DFT results

r2SCAN+rVV10 run on clean W(110), reaction [O]* + MoCl5 → Cl* + [O]MoCl4 at a full inhibitor layer of butanoic acid (bound by nPrCOOH → C4H7O* + O* + ½ H2; 4.0 per nm²), 1.48 nm² supercell (remark: an unconfirmed saddle) finished: atoms-in-molecules (AIM) charge of the reacting W atom at the transition state = 0.77 e, atoms-in-molecules (AIM) charge of the reacting O atom at the transition state = -1.13 e, atoms-in-molecules (AIM) charge of the reacting Mo atom at the transition state = 1.80 e, atoms-in-molecules (AIM) charge of the reacting Cl atom at the transition state = -0.53 e